DFT results

BaAu2PbO4 in C2/m
functional: PBE
calculated band gap: 0.00 eV